formula & symmetry & theory & result \\
\hline
cubic Al$_{2}$Hf$_{6}$O & Fm$\bar{3}$m & DFT-r2SCAN & density 11.42 g/cm³; energy above competing phases 88 meV/atom; cohesive energy 6.15 eV/atom; states at Fermi level 0.05 per eV per atom \\
P4/nmm TmOI(001) grown on I4/mmm Ba$_{2}$ZrO$_{4}$(001) & - & r2SCAN+rVV10 & work of separation 0.277 J/m²; shortest distance across 3.61 Å; interface dipole 0.0378 eV \\